Relaxed structures from a DFT study of these cases:
- an O vacancy with added H and F near the interface of orthorhombic Hf0.5Zr0.5O2(100) on amorphous SiO2
- an O vacancy near the interface of orthorhombic Hf0.5Zr0.5O2(100) on amorphous SiO2

They can include metastable forms and reference structures, such as a clean host or a free molecule. Learned potentials proposed many of the starting structures, and made any amorphous part.

A periodic cell (FHHf25O173Si37Zr25, charge -1, net moment 1 μB), relaxed in r2SCAN:
262
Lattice="11.3069 0 0 0.0483 11.343 0 0 0 25.8547" pbc="T T T"
O 11.172 10.281 0.01
O 6.721 1.091 0.138
O 2.864 6.013 0.174
O 4.927 7.658 0.224
O 7.253 8.85 0.248
O 9.3 1.903 0.264
O 0.337 6.789 0.309
O 2.434 10.932 0.33
O 4.879 4.147 0.376
Zr 2.412 1.856 0.934
Zr 9.108 4.135 0.961
Hf 1.084 4.981 0.957
Hf 3.547 9.334 1.072
Zr 11.291 8.621 1.177
Hf 5.903 2.811 1.346
Zr 4.639 5.852 1.314
Zr 6.827 10.719 1.257
Hf 10.458 0.636 1.419
Hf 8.228 7.417 1.405
O 4.253 1.616 1.737
O 8.786 10.762 1.72
O 10.915 3.695 1.819
O 6.593 6.227 1.852
O 1.854 8.468 1.879
O 0.945 1.102 2.399
O 7.684 3.342 2.414
O 2.03 3.429 2.421
O 5.322 10.093 2.383
O 8.891 5.635 2.591
O 9.914 7.948 2.554
O 6.476 1.041 2.732
O 3.2 5.602 2.679
O 4.156 7.934 2.654
O 11.026 10.254 2.656
O 0.698 6.141 2.921
O 3.021 10.737 2.93
O 5.292 4.075 2.97
O 7.483 8.698 2.966
O 9.783 1.636 3.086
Zr 4.585 0.53 3.602
Zr 0.285 2.868 3.632
Zr 2.424 7.348 3.63
Zr 7.055 5.161 3.665
Zr 9.262 9.723 3.712
Hf 1.269 10.895 3.925
Hf 7.948 1.848 4.011
Hf 3.439 4.095 4.044
Hf 10.319 6.329 4.032
Hf 5.643 8.623 3.966
O 3.531 2.022 4.419
O 10.359 4.277 4.504
O 5.821 6.588 4.468
O 1.231 8.811 4.498
O 8.101 11.131 4.529
O 0.528 1.262 4.925
O 7.328 3.604 5.037
O 5.089 10.386 5.021
O 2.77 5.831 5.133
O 9.549 8.132 5.063
O 1.708 3.552 5.249
O 8.482 5.873 5.233
O 3.887 8.161 5.24
O 10.708 10.404 5.24
O 6.221 1.349 5.331
O 2.557 11.116 5.568
O 9.177 2.069 5.738
O 4.745 4.309 5.674
O 0.199 6.569 5.721
O 6.94 8.84 5.69
Zr 2.358 1.747 6.328
Zr 9.151 4.137 6.314
Zr 4.539 6.406 6.292
Zr 0.04 8.681 6.254
Zr 6.846 10.933 6.291
Hf 10.34 0.659 6.567
Hf 5.917 2.969 6.644
Hf 8.097 7.46 6.627
Hf 3.659 9.752 6.629
Hf 1.413 5.156 6.691
O 4.238 1.9 7.134
O 6.437 6.24 7.115
O 10.961 4.022 7.172
O 1.838 8.95 7.231
O 8.663 10.835 7.173
O 0.698 1.347 7.403
O 7.682 3.483 7.732
O 9.89 8.004 7.674
O 5.361 10.3 7.686
O 3.265 5.531 7.775
O 4.332 7.971 7.786
O 11.027 10.296 7.824
O 8.795 5.75 7.87
O 6.588 1.185 7.959
O 2.033 3.384 7.974
O 2.999 11.335 8.101
O 9.76 1.742 8.438
O 0.735 6.204 8.359
O 7.476 8.609 8.37
O 5.311 3.945 8.477
Zr 2.47 7.413 8.729
Zr 4.77 0.758 8.902
Zr 0.219 2.833 8.911
Zr 6.928 5.282 8.933
Zr 9.245 9.778 8.871
Hf 1.421 10.474 9.084
Hf 10.226 6.458 9.215
H 3.001 9.324 9.162
Hf 7.956 1.993 9.335
Hf 5.635 8.747 9.34
Hf 3.446 4.101 9.367
O 5.657 6.657 9.718
O 0.928 8.505 9.663
O 10.319 4.376 9.821
O 0.887 1.094 9.887
O 8.322 11.297 10.025
O 3.64 2.021 10.085
O 5.125 10.574 10.249
O 2.719 5.876 10.309
O 9.548 8.209 10.307
O 7.329 3.745 10.428
O 8.4 6.021 10.422
O 10.749 10.397 10.357
O 6.253 1.508 10.612
O 1.591 3.512 10.621
O 4.076 8.304 10.875
O 6.974 8.986 10.997
O 9.184 2.217 11.137
O 4.692 4.347 11.084
O 11.242 6.533 11.121
O 2.223 10.656 11.115
Zr 2.18 1.447 11.393
Zr 11.315 8.693 11.434
Zr 9.078 4.309 11.478
Zr 4.441 6.434 11.547
Hf 9.916 0.391 11.64
Zr 6.76 10.999 11.64
Hf 1.212 5.224 11.825
Hf 8.173 7.568 11.879
Hf 5.923 3.061 12.056
O 6.377 6.386 12.225
F 1.835 8.21 12.314
Hf 3.489 9.631 12.408
O 0.263 1.43 12.466
O 10.87 3.944 12.513
O 8.451 11.1 12.65
O 3.458 0.645 12.919
O 2.948 5.805 12.865
O 9.844 8.185 12.921
O 8.783 5.793 13.012
O 10.962 10.315 12.954
O 6.066 1.258 13.087
O 1.896 3.158 13.242
O 7.45 3.774 13.245
O 5.298 10.316 13.178
Si 0.281 2.777 13.339
O 4.598 7.66 13.413
O 4.483 3.269 13.54
O 7.299 8.237 13.637
Si 6.109 7.193 13.688
Si 4.84 0.461 13.784
O 0.752 5.788 13.786
Si 10.307 9.284 14.039
Si 7.839 5.103 14.157
O 2.68 9.715 14.228
Si 3.132 3.404 14.362
Si 2.219 6.028 14.362
O 6.52 5.943 14.685
O 11.036 2.544 14.793
O 0.269 8.675 14.825
O 2.857 4.772 15.169
Si 1.83 8.821 15.245
O 9.194 9.627 15.161
O 2.435 7.318 15.293
O 4.8 0.643 15.409
O 2.844 2.244 15.468
O 8.744 4.916 15.487
O 0.348 0.217 15.982
Si 11.057 1.702 16.163
Si 4.103 1.781 16.365
O 9.481 7.333 16.437
O 5.031 3.122 16.533
O 9.503 1.528 16.575
Si 9.182 8.922 16.633
Si 9.415 5.741 16.716
O 1.739 9.464 16.751
O 10.824 5.013 17.06
Si 0.517 10.44 17.17
O 0.533 2.607 17.256
O 7.485 3.029 17.293
O 7.753 9.127 17.422
O 10.416 9.64 17.429
Si 6.031 3.547 17.733
Si 8.693 2.127 17.831
O 3.686 1.345 17.878
Si 11.087 3.778 18.091
O 6.092 5.122 18.136
O 8.631 5.538 18.104
O 0.823 11.312 18.503
O 8.081 0.899 18.669
O 9.733 3.059 18.667
Si 7.055 8.887 18.894
O 5.57 2.713 19.038
Si 7.331 5.777 18.995
O 5.444 9.035 19.188
Si 4.261 1.816 19.342
O 0.655 4.279 19.329
O 7.295 7.35 19.284
O 1.233 6.872 19.676
O 7.777 9.924 19.905
Si 8.427 0.031 19.984
Si 0.298 10.933 19.985
O 4.728 0.512 20.149
O 0.552 9.358 20.077
O 10.048 11.212 20.13
O 3.297 2.64 20.37
O 7.469 5.038 20.419
Si 1.14 5.402 20.358
O 3.071 8.677 20.399
Si 1.531 8.2 20.565
Si 4.674 8.761 20.614
O 2.622 5.082 20.881
O 0.983 0.449 21.116
O 5.068 4.366 21.167
O 7.937 0.859 21.255
Si 3.562 3.897 21.403
O 5.194 7.418 21.355
Si 4.676 0.138 21.73
Si 6.565 4.601 21.685
O 0.182 5.484 21.666
O 5.034 9.907 21.707
O 1.061 7.907 22.089
O 7.18 3.229 22.247
O 3.243 0.414 22.353
Si 7.216 1.637 22.437
Si 1.675 0.666 22.548
O 5.733 1.015 22.58
O 6.488 5.743 22.833
Si 0.451 6.589 22.835
Si 5.459 7 22.907
O 3.371 3.673 23
O 1.385 2.153 23.117
O 1.198 10.933 23.646
O 4.079 6.664 23.657
O 10.396 6.76 23.676
O 8.093 1.403 23.777
O 6.171 8.199 23.752
O 1.617 6.189 23.86
Si 2.496 2.864 24.114
Si 2.818 6.944 24.678
O 3.296 1.737 24.927
O 2.641 8.476 25.151
Si 1.119 11.115 25.238
Si 7.921 1.927 25.275
Si 10.186 6.45 25.275
Si 5.869 8.678 25.255
O 1.867 3.601 25.465
O 10.68 4.805 25.519
O 7.435 3.431 25.621
O 5.199 10.112 25.609
O 0.576 1.245 25.743
O 8.637 5.912 25.823
O 9.679 8.001 25.847

A periodic cell (FHHf25O173Si37Zr25, charge -1, net moment 1 μB), relaxed in r2SCAN:
262
Lattice="11.3069 0 0 0.0483 11.343 0 0 0 25.8547" pbc="T T T"
O 11.178 10.249 0.014
O 6.721 1.037 0.142
O 2.863 5.989 0.166
O 4.926 7.631 0.228
O 7.247 8.821 0.238
O 9.298 1.852 0.26
O 0.327 6.759 0.314
O 4.871 4.097 0.378
O 2.433 10.904 0.372
Zr 9.099 4.099 0.932
Zr 2.407 1.821 0.956
Hf 1.08 4.954 0.952
Hf 3.539 9.292 1.088
Zr 11.281 8.59 1.183
Hf 5.897 2.754 1.342
Zr 4.634 5.811 1.296
Zr 6.824 10.671 1.276
Hf 10.455 0.59 1.427
Hf 8.216 7.38 1.39
O 8.791 10.716 1.717
O 4.24 1.572 1.765
O 10.904 3.654 1.804
O 6.588 6.172 1.835
O 1.845 8.418 1.87
O 0.929 1.064 2.449
O 7.677 3.296 2.406
O 2.012 3.388 2.427
O 5.307 10.06 2.407
O 9.899 7.906 2.547
O 8.888 5.589 2.559
O 6.469 1.002 2.722
O 3.189 5.556 2.651
O 4.14 7.896 2.662
O 11.024 10.215 2.673
O 0.685 6.094 2.922
O 7.467 8.657 2.945
O 5.275 4.011 2.976
O 2.999 10.69 3.008
O 9.774 1.594 3.091
Zr 4.594 0.482 3.624
Zr 0.251 2.83 3.614
Zr 7.048 5.103 3.641
Zr 2.407 7.302 3.626
Zr 9.257 9.676 3.721
Hf 7.937 1.791 4.005
Hf 3.421 4.056 4.017
Hf 10.29 6.284 4.01
Hf 5.633 8.57 3.97
Hf 1.246 10.855 3.98
O 3.476 1.956 4.436
O 5.805 6.509 4.441
O 10.313 4.219 4.484
O 1.223 8.763 4.483
O 8.065 11.079 4.492
O 0.495 1.26 5.021
O 7.283 3.536 5.043
O 9.553 8.075 5.04
O 5.031 10.316 5.038
O 2.73 5.786 5.101
O 1.668 3.527 5.211
O 8.451 5.817 5.188
O 6.163 1.272 5.301
O 3.93 8.054 5.275
O 10.707 10.363 5.26
O 6.945 8.799 5.647
O 9.146 1.988 5.738
O 4.68 4.229 5.694
O 0.154 6.491 5.726
O 2.446 11.039 5.709
Zr 2.302 1.772 6.289
Zr 9.093 4.067 6.284
Zr 4.548 6.322 6.302
Zr 0.052 8.618 6.286
Zr 6.83 10.871 6.288
Hf 10.35 0.614 6.607
Hf 1.347 5.097 6.643
Hf 8.107 7.422 6.586
Hf 5.872 2.852 6.65
Hf 3.603 9.633 6.653
O 10.934 3.92 7.116
O 6.406 6.24 7.097
O 1.884 8.478 7.133
O 8.677 10.784 7.106
O 4.141 1.737 7.164
O 0.81 1.127 7.602
O 3.121 5.622 7.648
O 9.879 7.942 7.623
O 7.638 3.408 7.721
O 5.381 10.211 7.668
O 8.744 5.681 7.785
O 6.521 1.154 7.946
O 1.985 3.359 7.89
O 4.218 7.962 7.921
O 11.032 10.222 7.852
O 7.476 8.566 8.298
O 3.034 10.855 8.334
O 9.75 1.667 8.411
O 5.263 3.951 8.383
O 0.734 6.13 8.411
Zr 0.159 2.859 8.938
Zr 6.948 5.203 8.914
Zr 9.187 9.765 8.886
Zr 4.751 0.609 8.954
Zr 2.418 7.353 8.967
Hf 10.143 6.36 9.175
Hf 1.206 10.881 9.177
Hf 3.455 3.976 9.273
Hf 5.684 8.674 9.294
Hf 7.953 1.927 9.379
O 10.168 4.241 9.696
O 5.685 6.6 9.674
O 1.358 8.925 9.654
O 8.132 11.232 9.835
O 3.506 1.956 9.899
O 0.571 1.216 10.168
O 2.885 5.689 10.181
O 9.482 8.143 10.17
O 5.055 10.419 10.293
O 7.321 3.696 10.443
O 8.305 5.983 10.372
O 10.697 10.326 10.45
O 6.154 1.455 10.618
O 1.553 3.559 10.564
O 3.832 8.152 10.637
H 1.444 7.027 10.861
O 6.965 8.927 10.946
O 4.689 4.22 11.044
O 2.387 10.947 11.139
O 9.18 2.187 11.171
O 10.739 6.183 11.206
Zr 0.061 8.317 11.151
Zr 4.509 6.342 11.445
Zr 2.243 1.618 11.509
Zr 9.115 4.355 11.509
Zr 6.769 10.97 11.639
Hf 10.145 0.443 11.757
Hf 1.194 5.31 11.75
Hf 8.267 7.597 11.856
Hf 5.988 3.078 12.119
O 6.411 6.386 12.19
Hf 3.518 9.595 12.239
F 1.752 8.542 12.414
O 8.478 11.095 12.449
O 0.447 1.57 12.626
O 10.886 3.989 12.55
O 2.949 5.982 12.744
O 9.924 8.474 12.772
O 3.599 1.21 12.954
O 8.813 5.926 13.054
O 5.181 10.493 13.095
O 6.198 1.329 13.178
O 1.982 3.434 13.227
O 7.532 3.887 13.242
O 4.649 7.81 13.18
Si 0.396 2.942 13.433
O 10.821 10.828 13.38
O 7.303 8.355 13.519
O 4.654 3.602 13.623
Si 6.129 7.294 13.58
O 0.766 5.992 13.673
Si 4.864 0.624 13.789
Si 10.334 9.46 14.024
O 2.788 9.972 14.107
Si 7.849 5.228 14.175
Si 2.242 6.243 14.243
Si 3.241 3.652 14.353
O 6.528 6.104 14.657
O 0.336 8.84 14.748
O 11.196 2.755 14.907
O 2.89 5.033 15.109
O 2.534 7.557 15.101
Si 1.908 9.056 15.094
O 9.181 9.548 15.173
O 4.79 0.775 15.417
O 2.91 2.496 15.453
O 8.715 5.015 15.528
O 0.419 0.33 16.011
Si 11.132 1.802 16.201
Si 4.12 1.937 16.359
O 9.619 7.342 16.525
O 9.557 1.657 16.552
O 5.084 3.244 16.577
O 1.853 9.603 16.644
Si 9.275 8.925 16.659
Si 9.452 5.762 16.771
O 10.835 4.976 17.088
Si 0.611 10.508 17.144
O 7.527 3.1 17.349
O 0.597 2.612 17.371
O 10.517 9.695 17.397
O 7.857 9.109 17.487
Si 8.734 2.174 17.838
Si 6.074 3.613 17.797
O 3.667 1.478 17.856
Si 11.117 3.783 18.16
O 6.138 5.18 18.231
O 8.678 5.573 18.167
O 0.936 11.299 18.525
O 8.121 0.905 18.616
O 9.763 3.064 18.735
Si 7.124 8.9 18.939
O 5.593 2.738 19.071
Si 7.394 5.816 19.078
O 5.497 9.013 19.178
Si 4.256 1.865 19.333
O 0.696 4.3 19.379
O 7.386 7.384 19.404
O 1.285 6.885 19.696
O 7.785 9.988 19.942
Si 8.469 0.081 19.957
Si 0.338 10.933 19.978
O 4.672 0.515 20.096
O 0.548 9.352 20.104
O 10.09 11.244 20.075
O 3.316 2.675 20.397
Si 1.182 5.425 20.394
O 3.093 8.717 20.391
O 7.523 5.046 20.487
Si 1.56 8.219 20.579
Si 4.701 8.769 20.593
O 2.653 5.109 20.953
O 1.001 0.43 21.141
O 8.013 0.964 21.209
O 5.105 4.369 21.218
Si 3.593 3.911 21.446
O 5.184 7.42 21.354
Si 4.688 0.148 21.679
Si 6.601 4.617 21.74
O 0.189 5.51 21.674
O 5.079 9.925 21.668
O 1.106 7.918 22.11
O 7.218 3.259 22.333
O 3.276 0.402 22.364
Si 7.25 1.657 22.418
O 5.76 1.043 22.489
Si 1.706 0.645 22.562
Si 0.461 6.607 22.842
O 6.502 5.776 22.868
Si 5.45 7.013 22.904
O 3.4 3.658 23.039
O 1.412 2.129 23.14
O 4.074 6.657 23.654
O 10.401 6.769 23.678
O 6.138 8.229 23.744
O 1.236 10.911 23.667
O 8.085 1.343 23.772
O 1.611 6.178 23.873
Si 2.519 2.838 24.136
Si 2.817 6.93 24.677
O 3.309 1.71 24.959
O 2.645 8.461 25.159
Si 7.918 1.87 25.27
Si 10.181 6.427 25.267
Si 5.854 8.666 25.259
Si 1.133 11.084 25.256
O 1.871 3.57 25.482
O 10.677 4.779 25.508
O 7.43 3.376 25.613
O 5.185 10.091 25.643
O 0.582 1.21 25.77
O 8.63 5.88 25.797
O 9.671 7.973 25.849

A periodic cell (FHHf25O173Si37Zr25, charge +1, net moment 1 μB), relaxed in r2SCAN:
262
Lattice="11.3069 0 0 0.0483 11.343 0 0 0 25.8547" pbc="T T T"
O 11.182 10.27 0.027
O 6.723 1.06 0.149
O 2.87 6.002 0.146
O 4.948 7.636 0.19
O 7.261 8.832 0.23
O 9.298 1.877 0.284
O 0.336 6.775 0.303
O 4.862 4.099 0.398
O 2.443 10.907 0.367
Zr 2.416 1.838 0.94
Zr 9.108 4.115 0.929
Hf 1.085 4.965 0.922
Hf 3.552 9.268 1
Zr 11.283 8.602 1.177
Zr 4.638 5.833 1.274
Zr 6.824 10.682 1.253
Hf 10.462 0.604 1.43
Hf 5.906 2.766 1.35
Hf 8.224 7.391 1.376
O 8.793 10.731 1.733
O 4.243 1.586 1.777
O 10.911 3.679 1.818
O 6.59 6.187 1.84
O 1.857 8.445 1.86
O 7.685 3.312 2.424
O 2.021 3.406 2.435
O 5.302 10.086 2.381
O 0.93 1.084 2.468
O 9.899 7.925 2.546
O 8.892 5.601 2.564
O 4.162 7.902 2.61
O 6.483 1.014 2.734
O 3.206 5.581 2.654
O 11.036 10.231 2.686
O 0.695 6.124 2.918
O 7.474 8.677 2.944
O 5.283 4.014 3.004
O 9.78 1.607 3.114
O 3 10.725 3.067
Zr 4.589 0.508 3.607
Zr 0.256 2.848 3.607
Zr 7.054 5.105 3.628
Zr 2.414 7.329 3.584
Zr 9.259 9.699 3.707
Hf 5.642 8.583 3.917
Hf 7.94 1.806 4.008
Hf 3.415 4.073 4.006
Hf 10.298 6.299 3.991
Hf 1.248 10.879 3.993
O 5.816 6.526 4.448
O 3.475 1.977 4.466
O 10.321 4.234 4.506
O 1.226 8.789 4.49
O 8.07 11.093 4.524
O 9.553 8.089 5.041
O 5.061 10.321 5.014
O 0.503 1.281 5.059
O 7.286 3.55 5.061
O 2.74 5.814 5.118
O 1.664 3.558 5.227
O 8.462 5.825 5.199
O 3.915 8.077 5.194
O 6.15 1.291 5.327
O 10.7 10.38 5.276
O 4.661 4.225 5.714
O 0.166 6.517 5.704
O 6.93 8.8 5.666
O 9.155 2.013 5.762
O 2.474 11.076 5.771
Zr 2.308 1.809 6.281
Zr 9.102 4.089 6.282
Zr 4.569 6.333 6.253
Zr 0.057 8.613 6.264
Zr 6.815 10.882 6.273
Hf 3.651 9.611 6.547
Hf 10.356 0.634 6.598
Hf 8.098 7.41 6.561
Hf 5.86 2.884 6.651
Hf 1.361 5.145 6.651
O 6.444 6.168 7.079
O 1.924 8.573 7.1
O 4.125 1.718 7.222
O 10.943 3.971 7.17
O 8.649 10.844 7.15
O 0.833 1.105 7.649
O 9.844 7.964 7.635
O 7.627 3.444 7.724
O 3.143 5.638 7.701
O 5.33 10.28 7.694
O 8.788 5.689 7.84
O 4.381 7.891 7.751
O 10.971 10.216 7.837
O 1.983 3.39 7.94
O 6.551 1.18 7.959
O 0.729 6.307 8.31
O 7.454 8.574 8.303
O 9.771 1.752 8.432
O 5.236 3.93 8.435
O 3.015 10.835 8.499
Zr 6.929 5.241 8.902
Zr 2.532 7.477 8.851
Zr 9.109 9.745 8.852
Zr 4.81 0.736 9
Zr 0.17 2.921 8.952
H 3.264 9.993 8.996
Hf 10.211 6.44 9.161
Hf 1.038 10.894 9.177
Hf 7.944 1.968 9.331
Hf 3.409 4.08 9.337
Hf 5.632 8.729 9.283
O 5.675 6.638 9.678
O 1.177 8.825 9.679
O 10.319 4.391 9.839
O 8.191 11.294 9.925
O 3.504 1.982 10.013
O 0.535 1.253 10.194
O 9.606 8.181 10.235
O 2.717 5.846 10.272
O 5.05 10.506 10.331
O 7.303 3.732 10.418
O 8.405 6.009 10.4
O 10.621 10.425 10.358
O 6.171 1.499 10.601
O 1.595 3.551 10.626
O 3.885 8.245 10.616
O 7.013 8.995 10.908
O 4.658 4.322 11.048
O 0.049 6.611 11.017
O 2.19 10.849 11.136
O 9.143 2.226 11.158
Zr 0.044 8.72 11.377
Zr 2.176 1.561 11.535
Zr 9.031 4.317 11.51
Zr 4.449 6.424 11.456
Hf 10.04 0.486 11.708
Zr 6.799 11.001 11.65
Hf 1.228 5.266 11.834
Hf 8.21 7.586 11.83
Hf 5.913 3.087 12.093
O 6.38 6.415 12.161
F 1.867 8.264 12.262
Hf 3.519 9.674 12.277
O 10.865 3.999 12.52
O 8.505 11.132 12.587
O 0.277 1.488 12.695
O 2.986 5.856 12.832
O 3.517 0.851 12.921
O 9.875 8.209 12.864
O 11.015 10.318 12.913
O 8.777 5.847 12.997
O 6.128 1.3 13.109
O 5.274 10.392 13.141
O 7.439 3.855 13.234
O 4.614 7.802 13.18
O 1.902 3.274 13.271
Si 0.278 2.905 13.453
O 7.291 8.33 13.521
O 4.511 3.376 13.555
Si 6.1 7.288 13.578
Si 4.868 0.528 13.794
O 0.79 5.873 13.766
Si 10.354 9.286 14.006
O 2.706 9.825 14.078
Si 7.809 5.196 14.158
Si 2.267 6.117 14.334
Si 3.162 3.496 14.394
O 6.483 6.07 14.622
O 0.34 8.691 14.755
O 11.044 2.74 14.913
Si 1.899 8.926 15.141
O 9.242 9.622 15.124
O 2.888 4.878 15.172
O 2.558 7.442 15.181
O 4.803 0.698 15.408
O 2.86 2.322 15.468
O 8.696 5.002 15.484
O 0.37 0.308 15.962
Si 11.061 1.774 16.216
Si 4.111 1.839 16.376
O 9.548 7.362 16.424
O 5.037 3.181 16.524
O 9.507 1.568 16.604
Si 9.248 8.951 16.623
O 1.827 9.577 16.632
Si 9.425 5.779 16.723
O 10.814 5.005 17.042
Si 0.591 10.504 17.126
O 0.545 2.618 17.343
O 7.486 3.087 17.284
O 7.826 9.153 17.422
O 10.505 9.676 17.369
Si 6.033 3.604 17.735
Si 8.677 2.179 17.85
O 3.687 1.39 17.874
Si 11.077 3.811 18.126
O 6.1 5.18 18.128
O 8.642 5.591 18.105
O 0.935 11.303 18.489
O 8.033 0.963 18.681
O 9.713 3.108 18.694
Si 7.098 8.923 18.89
O 5.56 2.767 19.032
Si 7.341 5.82 18.999
O 5.481 9.07 19.164
Si 4.264 1.852 19.343
O 0.662 4.329 19.337
O 7.326 7.39 19.302
O 1.284 6.903 19.677
O 7.816 9.964 19.897
Si 8.457 0.076 19.961
Si 0.332 10.947 19.952
O 10.088 11.288 19.993
O 4.739 0.542 20.133
O 0.536 9.367 20.082
O 3.293 2.657 20.379
O 7.471 5.048 20.404
Si 1.163 5.439 20.364
O 3.086 8.743 20.379
Si 1.555 8.238 20.562
Si 4.695 8.794 20.583
O 2.627 5.096 20.922
O 0.988 0.432 21.129
O 5.08 4.358 21.192
O 8.022 0.87 21.273
O 5.187 7.433 21.32
Si 3.569 3.903 21.419
O 0.173 5.529 21.647
Si 4.702 0.155 21.711
Si 6.585 4.604 21.679
O 5.071 9.927 21.684
O 1.103 7.933 22.095
O 7.222 3.243 22.248
O 3.27 0.417 22.356
Si 7.254 1.649 22.424
Si 1.697 0.645 22.549
O 5.766 1.035 22.551
O 6.506 5.761 22.813
Si 0.457 6.619 22.816
Si 5.467 7.007 22.861
O 3.382 3.662 23.019
O 1.397 2.124 23.142
O 4.09 6.659 23.626
O 10.405 6.78 23.67
O 6.175 8.207 23.715
O 1.235 10.916 23.666
O 8.103 1.395 23.784
O 1.609 6.179 23.849
Si 2.511 2.843 24.117
Si 2.828 6.92 24.635
O 3.307 1.726 24.959
O 2.66 8.455 25.128
Si 5.886 8.666 25.217
Si 7.923 1.897 25.279
Si 10.188 6.443 25.253
Si 1.136 11.097 25.252
O 1.869 3.579 25.473
O 10.68 4.791 25.508
O 7.428 3.4 25.638
O 5.207 10.09 25.602
O 0.59 1.221 25.784
O 8.637 5.896 25.798
O 9.679 7.987 25.846
